formula; space group; functional; plasma energy ħω_p [eV]; rms band velocity at the Fermi level [×10⁵ m/s]; ρ·λ [×10⁻¹⁶ Ω m²]; minimum unscreened plasma frequency [eV]; largest principal value of ωp [eV]; product of resistivity and electron mean free path along the most favourable axis [×10⁻¹⁶ Ω m²]
orthorhombic PtCr3B3; Cmcm, No. 63; DFT (r2SCAN); 2.86; 3.15; 19.9; 1.34; 4.17; 9.45
Ca2Cu4AsP3; P-4m2; DFT (r2SCAN); 4.67; 7.10; 17.1; 2.10; 5.52; 12.3
tetragonal Al4PtCo3; P4/mmm, No. 123; DFT (r2SCAN); 4.38; 6.19; 16.9; 4.35; 4.43; 16.6
hexagonal Sn3CuHf5; P63/mcm, No. 193; DFT (r2SCAN); 2.79; 2.72; 19.1; 2.11; 3.80; 11.0
hexagonal Co3MgB2; P6422, No. 181; DFT (r2SCAN); 1.10; 1.17; 51.1; 0.90; 1.18; 42.9
NbS; Pnma; DFT (r2SCAN); 3.91; 3.79; 13.5; 3.16; 5.07; 8.74
monoclinic La6TeSe2S3; C2/m, No. 12; r2SCAN+rVV10; 3.07; 4.86; 27.4; 2.00; 3.50; 21.1
tetragonal In2LaBa; P4/mmm, No. 123; DFT (r2SCAN); 3.78; 6.07; 22.5; 3.13; 4.06; 18.7
Chevrel-type Mo6CdSe8; -; DFT (r2SCAN); 1.29; 1.48; 47.7; 1.28; 1.30; 43.7
monoclinic ZnAg2; C2/m, No. 12; DFT (r2SCAN); 8.02; 12.1; 9.70; 7.73; 8.19; 9.02
orthorhombic BiAs3; Pmm2, No. 25; r2SCAN+rVV10; 1.84; 5.95; 95.0; 1.27; 2.47; 58.4
monoclinic Ga3Ir2Sc2Ge; Cm, No. 8; DFT (r2SCAN); 4.28; 4.90; 14.0; 3.54; 5.13; 9.98